Calculated properties

At the r²SCAN ΔSCF level, an O atom (of a hydroxyl; neighbours Ga at 1.83 Å (which has 4 O), In at 2.16 Å (6 O); H at 1.004 Å; 1.0 Å from the defect) at interstitial H (charge +1; as a hydroxyl; nearest metals Ga at 2.3 Å, Ga at 2.5 Å, Ga at 2.6 Å, In at 2.7 Å and In at 3.5 Å) in amorphous indium gallium zinc oxide with an atomic ratio of In:Ga:Zn = 2:2:1 (remark: a learned potential made the glass; includes a lasting rearrangement of the glass; without the cell's charged background, about 0.2 eV higher per unit of positive charge) shows an O 1s core-level binding energy shift relative to the O average in the defect-free film of 1.42 eV.

According to r²SCAN + transition-state theory with a kT/h prefactor, a Si dangling bond (backed by two O and one Si) near the interface of SiO2 on Si(001) (model 2) (0.9 Å into the amorphous SiO2 from interface 1, total charge 0, reaction: Si-H + H2O → Si-OH + H2) (remark: one path at one site in one model; not checked against measurements) has a common logarithm of the forward rate coefficient in s⁻¹, with zero-point correction, at 125 °C of -3.8 and a common logarithm of the forward rate coefficient in s⁻¹, with zero-point correction, at 400 °C of 3.3.

According to r²SCAN-D4//ωB97X-D3(BJ), gaseous ZrI2 (name: zirconium diiodide) (remark: not checked against measurements; a ground state's spin is unsure) has an electron affinity (adiabatic) of 1.51 eV.

At the LDA level, Ca and V co-doped wurtzite AlN (4.17% and 2.08% of cation sites, respectively) (stress-free, one quasi-random Al45Ca2VN48 cell) (remark: the same calculation in HSE06 missed its lab check) shows a calculated E_gap (counting any defect levels) of 1.25 eV.

According to rev-vdW-DF2, the C adatom on Ni/Si-terminated NiSi(111) at an initial Si adatom coverage of 7.8 nm⁻² (1.16 nm² cell) (remark: the surface itself rearranges) has a minimum bond length from adsorbed-species carbon to surface silicon of 1.88 Å.

According to harmonic transition-state theory on r²SCAN+rVV10//rev-vdW-DF2, cleavage of hydrogen from surface-bound SiH3, with SiH2 and H both staying adsorbed, on TaSi2(10-12) terminated by silicon (remark: the same calculation in rev-vdW-DF2 missed its lab check on barriers) has a log10 k_fwd (s⁻¹) at 200 °C of 11.6, a log10 k_fwd (s⁻¹) at 300 °C of 11.9, a log10 k_fwd (s⁻¹) at 400 °C of 12.0 and a lg(k_rev/s⁻¹) at 300 °C, site-normalised, unit coverages of 8.3.

At the PBEsol (partly with r²SCAN force constants) + T-matrix and Boltzmann transport level, aluminum in an interstitial position (Al_i) in β-carborundum (charge +3, no free-carrier scattering) (remark: the same calculation in r2SCAN missed its lab check on dopants that give free carriers; the defect's scattering is probably a little low; may not be converged in the phonon mesh) shows a phonon thermal conductivity at 300 K and a defect density of 1 × 10¹⁷ cm⁻³ of 482 W/mK, a lattice thermal conductivity at 300 K for a defect concentration of 1 × 10¹⁸ cm⁻³ of 474 W/mK, a 300 K lattice thermal conductivity at a defect density of 1E19 cm-3 of 418 W/mK, a lattice thermal conductivity (LTC) with 1 × 10^20 defects/cm^3 at T = 300 K of 264 W/mK and a lattice thermal conductivity at 300 K for a defect concentration of 1 × 10²¹ cm⁻³ of 124 W/mK.

At the ωB97M-V//ωB97X-D3(BJ) level, the gas-phase dissociative electron attachment e⁻ + AlHEt2 → AlHEt + C2H5⁻ (remark: not checked against measurements) shows a thermochemical threshold at 0 K of 3.57 eV.

At the HSE06 on r²SCAN geometries level, a Zn atom (bonded to 4 O; 3.88 Å from the defect) (the higher in coupling of 2 such) at an O vacancy (charge 0; the missing O was bonded to 1 In and 3 Zn; nearest metals Zn at 1.4 Å, Zn at 1.8 Å, In at 2.0 Å, Zn at 2.5 Å and Zn at 3.1 Å) in a-InZnO (In:Zn = 1:3) (remark: such values missed their lab check; a learned potential made the glass; the structure isn't a minimum in HSE06) shows a ⁶⁷Zn quadrupolar coupling constant C_Q of 13.1 MHz.

At the r2SCAN level, fluorine in an interstitial position (F_i) in hexagonal VSi2 (vanadium disilicide) (P6_222) (remark: not checked against measurements) shows a ΔE_f relative to the most stable F site (V-rich limit set by E_f = 0 for a native defect) of 1.60 eV, a ΔE_f relative to the most stable F site (Si-rich limit set by E_f = 0 for a native defect) of 2.68 eV and a formation energy relative to the most stable F site, at the midpoint of the chemical potential range of 0.93 eV.

According to transition-state theory on optB88-vdW//r²SCAN+rVV10, bis(tert-butylimido)bis(dimethylamido)molybdenum adsorbed on a full inhibitor layer of acetylacetone (enol) (bound by Hacac + OH* → C5H7O2* + H2O; 3.6 per nm²), less one molecule per cell, on amorphous Al2O3 film surface with an areal OH density of 7.2/nm² (1.11 nm² cell, gas at 10 Pa) (remark: not checked against measurements; crowded by its periodic images; one patch of a glass that a learned potential made; the slab has a lower form; with estimated vibrations) has a log10 θ_eq of the intact molecule at 250 °C, neglecting reactions of -2.6.

According to rev-vdW-DF2, the reaction CHCHC(C)O* + O* → CCHC(C)O* + OH* on Ru(10-15) (remark: not checked against measurements) has an energy of reaction with all species adsorbed separately of 0.03 eV.

At the rev-vdW-DF2//r²SCAN+rVV10 level, the reaction O-H* + SiH3(NiPr2) → O-SiH2(NiPr2)* + H2 (first ligand exchange) on a-SiO2 surface with an areal OH density of 4.1 × 10¹⁴ cm⁻² (1.45 nm² cell) (remark: r2SCAN+rVV10 missed its lab check on barriers; one patch of a glass that a learned potential made) shows a transition-state energy above the adsorbed reactants of 1.30 eV, a saddle-point energy relative to the reactant asymptote of 0.40 eV and a reverse activation energy relative to the adsorbed products of 1.77 eV.

At the r²SCAN+rVV10 level, wz-Al0.67Sc0.33N with Ge and compensating vacancies on 18.8% and 6.25% of the cation lattice sites, respectively (stress-free, one quasi-random Al20Sc16Ge9N48 cell, single domain) shows an e33 (clamped-ion) of -0.46 C/m², an internal-strain contribution to the piezoelectric constant e33 of 2.96 C/m² and a frozen-ion elastic constant C33 of 371 GPa.

According to r2SCAN, an O atom (neighbours Ga at 1.91 Å (which has 4 O), Zn at 1.95 Å (4 O), In at 2.15 Å (5 O), In at 2.49 Å (5 O); H at 2.24 Å; 2.24 Å from the defect) at interstitial H (charge 0; as H on metal; nearest metals In at 2.3 Å, In at 2.5 Å, In at 2.6 Å, Ga at 2.7 Å and In at 2.8 Å) in low-density amorphous structure of InGaZnO4 at 4.75 grams per cubic centimetre (remark: a learned potential made the glass; the structure isn't a minimum in HSE06; this form is never the stable one in HSE06) has a ¹⁷O isotropic hfcc of -22.2 MHz, a smallest-magnitude principal value of the ¹⁷O hyperfine tensor of -8.1 MHz, a ¹⁷O hyperfine coupling A_yy (intermediate-magnitude principal value) of -8.2 MHz and an oxygen-17 principal hyperfine parameter A of largest magnitude of -50.4 MHz.

According to ωB97M-V//ωB97X-D3(BJ), the gas-phase dissociation MgMe(NH2) → Mg(NH2) + CH3 (remark: not checked against measurements) has a bond dissociation energy at 0 K of 2.86 eV.